Computed values

TiSi2O5 (P-1) by r²SCAN+U -> magnetization M 0.0 μB/atom
Bi3OS2I3 (P31m) by r²SCAN+rVV10 -> magnetization M 0.0 μB/atom